Calculated properties

dolomite-type SrSn(BO₃)₂ by r2SCAN -> r2SCAN-calculated ε_inf 3.01
Sr₄Sn₅GeO₁₆ (Cm) by r2SCAN -> r2SCAN-calculated ε_inf 3.41
Bi2Si3O9 (P63/m) by r2SCAN -> r2SCAN-calculated ε_inf 3.39
MgAl₂Po₄ (I4̄) by r2SCAN -> r2SCAN-calculated ε_inf 8.07
C₄N₄Te (P2₁2₁2₁) by r2SCAN -> r2SCAN-calculated ε_inf 3.84
Cs₂Ba₂(CO₃)₃ (I2₁3) by r2SCAN -> r2SCAN-calculated ε_inf 2.69
Hf₃SiO₈ (P4̄3m) by r2SCAN -> r2SCAN-calculated ε_inf 4.41
RbLi₂PSe₄ (I4̄2m) by r2SCAN -> r2SCAN-calculated ε_inf 4.49
Ba₃Si₄P₆ (P2₁/m) by r2SCAN -> r2SCAN-calculated ε_inf 8.69
Cu₂GeTeS₂ (Imm2) by r2SCAN -> r2SCAN-calculated ε_inf 11.92
In3Al8BP12 (P1) by r2SCAN -> r2SCAN-calculated ε_inf 8.22
wurtzite GaAs (P6₃mc) by r2SCAN -> r2SCAN-calculated ε_inf 10.93 [experimental value: GaAs (F-43m): electronic permittivity = 10.9 (used at 9-11 um)]
SbSiTe₃ (R3̄) by r2SCAN -> r2SCAN-calculated ε_inf 15.54
TeSe3O (P1) by r2SCAN -> r2SCAN-calculated ε_inf 8.71
Ag2CdSnTe2Se2 (P1) by r2SCAN -> r2SCAN-calculated ε_inf 10.12
LuInO₃ (Ibca) by r2SCAN -> r2SCAN-calculated ε_inf 4.05
PbGeS₃ (P2₁/c) by r2SCAN -> r2SCAN-calculated ε_inf 6.79
GaAl2N3 (Cmc21) by r2SCAN -> r2SCAN-calculated ε_inf 4.57
C4N6 (Cmce) by r2SCAN -> r2SCAN-calculated ε_inf 2.85
Ba2Sb3 (P21/c) by r2SCAN -> r2SCAN-calculated ε_inf 15.36
Cs₂Sn₂O₃ (I2₁3) by r2SCAN -> r2SCAN-calculated ε_inf 4.16
Zn₂VN₃ (Cmc2₁) by r2SCAN -> r2SCAN-calculated ε_inf 8.07
SiO2 (I-42d) by r2SCAN -> r2SCAN-calculated ε_inf 2.15 [experimental value: SiO2 (amorphous): electronic permittivity = 2.25]
Li₂SnSe₃ (Cc) by r2SCAN -> r2SCAN-calculated ε_inf 5.20